surface reaction SiH₄(a) → SiH₃(a) + H(a) on the Si termination of Mo₃Si(110) in the presence of 8.9 preadsorbed Si atoms per nm², simulation cell of 1.35 nm² in the surface plane; optB88-vdW//rev-vdW-DF2 (remark: the same calculation in rev-vdW-DF2 missed its lab check on clean surfaces' barriers; it binds differently on the clean surface); energy of the transition state less that on the clean surface, both relative to the gas: 1.31 eV
reaction Ni(CH2CHCH2)(Cp)* → Ni(CH2CHCH)(Cp)* + H* on Si-terminated NiSi2(111) precovered with 5.2 H per nm², simulation cell of 1.15 nm² in the surface plane; r2SCAN+rVV10//rev-vdW-DF2 (remark: the same calculation in rev-vdW-DF2 missed its lab check on clean surfaces' barriers; it binds differently on the clean surface); energy of the transition state less that on the clean surface, both relative to the gas: 0.08 eV
the reaction TiCpCl3* → TiCpCl2* + Cl* on Al-terminated Al3Ti(110) precovered with 5.0 C2H5 per nm², 1.4 nm² cell; RPBE//rev-vdW-DF2 (remark: the program warned about an electronic state; the layer rearranges into a higher form than its reference, and a lower one may exist; it binds differently on the clean surface); energy of the transition state less that on the clean surface, both relative to the gas: 1.09 eV
SiH₃CH₃(ads) → SiH₂CH₃(ads) + H(ads) on iPr-amd-precovered (1.3 nm⁻²) Ni/Si-terminated NiSi(111), 1.54 nm² cell, iPr-amd: N,N'-diisopropylacetamidinate; optB88-vdW//rev-vdW-DF2 (remark: the same calculation in rev-vdW-DF2 missed its lab check on clean surfaces' barriers; only an estimate, as no saddle converged; the clean surface's cell may differ in width); energy of the transition state less that on the clean surface, both relative to the gas: -0.04 eV
the reaction Rh(EtCp)(chd)* → Rh(EtCp)* + chd* on Rh(211) precovered with 7.9 O per nm², 1.78 nm² cell, chd: 1,3-cyclohexadiene; r2SCAN+rVV10//rev-vdW-DF2 (remark: the same calculation in rev-vdW-DF2 missed its lab check on clean surfaces' barriers; the layer rearranges into a higher form than its reference, and a lower one may exist; the slab's lower magnetic state isn't used; it binds differently on the clean surface); energy of the transition state less that on the clean surface, both relative to the gas: 2.33 eV
bond cleavage in HCOOH* to yield CHOH* and O* on Ir(111) with an acetylacetonate adlayer of 3.1 ligands nm⁻², 1.61 nm² cell, acac: acetylacetonate; RPBE//rev-vdW-DF2 (remark: the layer has a lower arrangement that the search missed; counts from the reactant's rearranged layer; the top may be too high, as its layer is in a higher form than the reactant's; the search may have missed a lower arrangement of the layer; it binds differently on the clean surface; the clean surface's cell may differ in width); energy of the transition state less that on the clean surface, both relative to the gas: 1.67 eV
reaction H2* → 2 H* on Mo(110) precovered with 1.7 PhMe per nm², simulation cell of 1.75 nm² in the surface plane; optB88-vdW//rev-vdW-DF2 (remark: the same calculation in rev-vdW-DF2 missed its lab check on clean surfaces' barriers; the search may have missed a lower arrangement of the layer; the clean surface's cell may differ in width); energy of the transition state less that on the clean surface, both relative to the gas: 0.01 eV
reaction TiCpCl3* + H* → TiCl3* + CpH* on Si-terminated C54-TiSi2(111) precovered with 13.9 H per nm², simulation cell of 1.36 nm² in the surface plane; optB88-vdW//rev-vdW-DF2 (remark: the same calculation in rev-vdW-DF2 missed its lab check on clean surfaces' barriers; the barrier may be too high, as the path starts above the reactants' lowest state; the surface itself rearranges; the layer rearranges into a higher form than its reference, and a lower one may exist; may include a further rebuilding of the surface; the clean surface's value is doubtful; only an estimate, as no saddle converged; further bonds break past the saddle); energy of the transition state less that on the clean surface, both relative to the gas: 2.31 eV
the reaction HCOOH* → HCOO* + H* on Ru(10-15) precovered with 1.2 chd per nm², 1.69 nm² cell, chd: 1,3-cyclohexadiene; rev-vdW-DF2 (remark: this method missed its lab check on clean surfaces' barriers; the clean surface's cell may differ in width); energy of the transition state less that on the clean surface, both relative to the gas: 0.03 eV
the reaction Al(CH3CH(CH2)CH3)3* → Al(CH3CH(CH2)CH3)2* + CH3CH(CH2)CH3* on Al/Ni-terminated NiAl(110) precovered with 1.2 iPr-dad per nm², 1.64 nm² cell, iPr-dad: 1,4-diisopropyl-1,4-diazabutadiene; RPBE//rev-vdW-DF2 (remark: it binds differently on the clean surface); energy of the transition state less that on the clean surface, both relative to the gas: 1.67 eV
reaction HCl* → Cl* + H* on Al/Rh-terminated RhAl(110) precovered with 7.9 P per nm², simulation cell of 1.01 nm² in the surface plane; r2SCAN+rVV10//rev-vdW-DF2 (remark: the same calculation in rev-vdW-DF2 missed its lab check on clean surfaces' barriers; the layer has a lower arrangement that the search missed; the surface itself rearranges; the search may have missed a lower arrangement of the layer; the clean surface's value is doubtful); energy of the transition state less that on the clean surface, both relative to the gas: -0.10 eV
SiH₄(ad) → SiH₃(ad) + H(ad) on Co/Si-terminated CoSi(100) precovered with CH₂CHCH₂ at 3.4 × 10¹⁴ cm⁻², simulation cell of 1.17 nm² in the surface plane; RPBE//rev-vdW-DF2 (remark: the layer rearranges into a higher form than its reference, and a lower one may exist; the clean surface's value is doubtful); energy of the transition state less that on the clean surface, both relative to the gas: 0.76 eV
the reaction Pt(CH3)3(Cp)* → Pt(CH3)2(Cp)* + CH3* on Si-terminated PtSi(011) (axes b < a < c) precovered with 3.8 CH3 per nm², 1.58 nm² cell; rev-vdW-DF2 (remark: this method missed its lab check on clean surfaces' barriers; the saddle is mainly another motion than the bond's breaking; it binds differently on the clean surface); energy of the transition state less that on the clean surface, both relative to the gas: -0.31 eV
the reaction Cu(P(CH3)3)(acac)* → Cu(P(CH3)3)* + acac* on Al-terminated θ-CuAl2(001) precovered with 21.9 Cu per nm², 1.83 nm² cell, acac: acetylacetonate; RPBE//rev-vdW-DF2 (remark: the saddle has no imaginary mode on a rigid slab; the surface itself rearranges; counts from the reactant's rearranged layer; the layer is metastable; the clean surface's value is doubtful); energy of the transition state less that on the clean surface, both relative to the gas: 1.49 eV
SiH₃N(CH₃)₂* → N(CH₃)₂* + SiH₃* on Cl-precovered, Si-terminated NbSi₂(10-12) (9.1 Cl/nm²), simulation cell of 1.53 nm² in the surface plane; rev-vdW-DF2 (remark: this method missed its lab check on clean surfaces' barriers; the layer has a lower arrangement that the search missed; the surface itself rearranges; the layer rearranges into a higher form than its reference, and a lower one may exist; the search may have missed a lower arrangement of the layer; may include a further rebuilding of the surface; it binds differently on the clean surface); energy of the transition state less that on the clean surface, both relative to the gas: 2.08 eV
reaction Co(tmeda)Cl2* → Co(CH3N(CH2)CH2CH2N(CH3)CH3)Cl2* + H* on Si-terminated CoSi2(111) precovered with 16.1 Si per nm², 1.49 nm² cell, tmeda: tetramethylethylenediamine; rev-vdW-DF2 (remark: this method missed its lab check on clean surfaces' barriers; the clean surface was searched harder than the layer; only an estimate, as no saddle converged; a reactant or product has no intact minimum; it binds differently on the clean surface); energy of the transition state less that on the clean surface, both relative to the gas: 1.09 eV
reaction SiH₂Cl₂* → SiHCl₂* + H* on Si-terminated tetragonal WSi₂(112) precovered with 9.6 CO per nm², simulation cell of 1.24 nm² in the surface plane; RPBE//rev-vdW-DF2 (remark: the layer has a lower arrangement that the search missed; the surface itself rearranges; counts from the reactant's rearranged layer; the top may be too high, as its layer is in a higher form than the reactant's; the search may have missed a lower arrangement of the layer; may include a further rebuilding of the surface; the layer is metastable; only an estimate, as no saddle converged; it binds differently on the clean surface); energy of the transition state less that on the clean surface, both relative to the gas: 2.18 eV
Al(CH₃)₂Cl(ad) → Al(CH₃)₂(ad) + Cl(ad) on Al/Ir-terminated IrAl(110) precovered with CH₃ at 7.8 × 10¹⁴ cm⁻², simulation cell of 1.02 nm² in the surface plane; rev-vdW-DF2 (remark: this method missed its lab check on clean surfaces' barriers; the surface itself rearranges; the layer rearranges into a higher form than its reference, and a lower one may exist; it binds differently on the clean surface; the clean surface's value is doubtful); energy of the transition state less that on the clean surface, both relative to the gas: 3.25 eV
the reaction SiH2I2* → SiHI2* + H* on Si-terminated IrSi(011) (axes b < a < c) precovered with 8.9 Cl per nm², 1.57 nm² cell; r2SCAN+rVV10//rev-vdW-DF2 (remark: the same calculation in rev-vdW-DF2 missed its lab check on clean surfaces' barriers; only an estimate, as no saddle converged; it binds differently on the clean surface); energy of the transition state less that on the clean surface, both relative to the gas: 1.43 eV
decomposition of Al(CH₃)₂Cl* to Al(CH₃)Cl* + CH₃* on the (111) face of Al₃Sc terminated by both aluminum and scandium and carrying 16.4 Al adatoms per square nanometer, simulation cell of 1.16 nm² in the surface plane; rev-vdW-DF2 (remark: this method missed its lab check on clean surfaces' barriers; the saddle has no imaginary mode on a rigid slab; the surface itself rearranges; it binds differently on the clean surface); energy of the transition state less that on the clean surface, both relative to the gas: -0.23 eV